| Formula | Symmetry | Method | Remark | Result |
|---|---|---|---|---|
| Mg2Cu3Si | P63/mmc | DFT-r2SCAN | not checked against measurements | Si p-orbital share of the PDOS at EF 32 % |
| L12 Au3Cu | - | DFT-r2SCAN | not checked against measurements | Cu s contribution to the projected density of states at the Fermi level 7 %; Cu p-orbital share of the PDOS at EF 6 %; Cu d-state weight in the summed PDOS at EF 8 %; Au s contribution to the projected density of states at the Fermi level 34 %; Au p-orbital share of the PDOS at EF 16 %; Au d-state weight in the summed PDOS at EF 30 % |
| orthorhombic dinickel silicide | - | DFT-r2SCAN | not checked against measurements | Si s contribution to the projected density of states at the Fermi level 2 %; Si p-orbital share of the PDOS at EF 21 %; Ni s contribution to the projected density of states at the Fermi level 4 %; Ni p-orbital share of the PDOS at EF 3 %; Ni d-state weight in the summed PDOS at EF 71 % |
| L12 scandium trialuminide | - | DFT-r2SCAN | not checked against measurements | Sc s contribution to the projected density of states at the Fermi level 1 %; Sc p-orbital share of the PDOS at EF 1 %; Sc d-state weight in the summed PDOS at EF 44 %; Al s contribution to the projected density of states at the Fermi level 7 %; Al p-orbital share of the PDOS at EF 44 %; Al d-state weight in the summed PDOS at EF 3 % |
| PdY | #63 | DFT-r2SCAN | not checked against measurements | Y s contribution to the projected density of states at the Fermi level 11 %; Y p-orbital share of the PDOS at EF 4 %; Y d-state weight in the summed PDOS at EF 63 %; Pd s contribution to the projected density of states at the Fermi level 5 %; Pd p-orbital share of the PDOS at EF 7 %; Pd d-state weight in the summed PDOS at EF 10 % |
| MgRu2Sc3 | #123 | DFT-r2SCAN | not checked against measurements | Sc s contribution to the projected density of states at the Fermi level 11 %; Sc p-orbital share of the PDOS at EF 7 %; Sc d-state weight in the summed PDOS at EF 47 %; Mg s contribution to the projected density of states at the Fermi level 1 %; Mg p-orbital share of the PDOS at EF 9 %; Ru s contribution to the projected density of states at the Fermi level 4 % |
| L21 AgAuZn2 | - | DFT-r2SCAN | not checked against measurements | Zn s contribution to the projected density of states at the Fermi level 19 %; Zn p-orbital share of the PDOS at EF 26 %; Zn d-state weight in the summed PDOS at EF 1 % |
| Ti2SnC MAX phase | P63/mmc | DFT-r2SCAN | not checked against measurements | Ti s contribution to the projected density of states at the Fermi level 1 %; Ti p-orbital share of the PDOS at EF 1 %; Ti d-state weight in the summed PDOS at EF 82 %; Sn s contribution to the projected density of states at the Fermi level 1 %; Sn p-orbital share of the PDOS at EF 11 %; Sn d-state weight in the summed PDOS at EF 1 % |
| Ga2LiPt | #225 | DFT-r2SCAN | not checked against measurements | Li s contribution to the projected density of states at the Fermi level 1 %; Li p-orbital share of the PDOS at EF 1 %; Pt s contribution to the projected density of states at the Fermi level 2 %; Pt p-orbital share of the PDOS at EF 4 %; Pt d-state weight in the summed PDOS at EF 18 %; Ga s contribution to the projected density of states at the Fermi level 10 % |
| L21 Cu2InLu | - | DFT-r2SCAN | not checked against measurements | Lu s contribution to the projected density of states at the Fermi level 1 %; Lu d-state weight in the summed PDOS at EF 51 %; Cu s contribution to the projected density of states at the Fermi level 5 %; Cu p-orbital share of the PDOS at EF 5 %; Cu d-state weight in the summed PDOS at EF 14 %; In s contribution to the projected density of states at the Fermi level 1 % |
| aluminium diboride (AlB2) | #191 | DFT-r2SCAN | not checked against measurements | Al s contribution to the projected density of states at the Fermi level 26 %; Al p-orbital share of the PDOS at EF 19 %; Al d-state weight in the summed PDOS at EF 7 %; B s contribution to the projected density of states at the Fermi level 6 %; B p-orbital share of the PDOS at EF 43 % |
| NRe3 | #187 | DFT-r2SCAN | not checked against measurements | Re s contribution to the projected density of states at the Fermi level 1 %; Re p-orbital share of the PDOS at EF 1 %; Re d-state weight in the summed PDOS at EF 92 %; N p-orbital share of the PDOS at EF 6 % |